formula, space group, system, method, result
HfZr₄O₁₀, #87, biaxially strained by -1.5% in the (001) plane, PET-OMat-S+D3(BJ) (machine-learned potential), elastic strain energy 9.562 meV/atom; average in-plane stress (tensile positive) -9.604 GPa
Ti₂GaAl, #25, +1.5% uniaxial deformation along [100], PET-OMat-S (machine-learned potential), elastic strain energy 1.380 meV/atom; axial stress under uniaxial loading (tensile positive) 1.817 GPa
Mg2Pb, Fm-3m, "+2% uniaxial strain along [110], other dimensions held", PET-OMat-S (machine-learned potential), elastic strain energy 2.178 meV/atom; axial stress under uniaxial loading (tensile positive) 1.273 GPa
Na₂CO₃, #12, biaxially strained by +2.4% in the (100) plane, MACE-MPA-0 (machine-learned potential), elastic strain energy 3.802 meV/atom; average in-plane stress (tensile positive) 2.006 GPa
GeSiC₂, #160, biaxially strained by -1% in the (11-20) plane, optB88-vdW, elastic strain energy 3.530 meV/atom; average in-plane stress (tensile positive) -5.029 GPa
2H-WSe₂, #194, biaxially strained by +1.2% in the (0001) plane, PBE+D3(BJ), elastic strain energy 3.944 meV/atom; average in-plane stress (tensile positive) 2.672 GPa
CdHgZnS₃, #156, biaxially strained by +1% in the (0001) plane, PET-MAD-S 1.6 (machine-learned potential), elastic strain energy 1.426 meV/atom; average in-plane stress (tensile positive) 0.961 GPa
wurtzite InAs, #186, biaxially strained by +1% in the (11-20) plane, PET-OMat-S (machine-learned potential), elastic strain energy 1.808 meV/atom; average in-plane stress (tensile positive) 0.947 GPa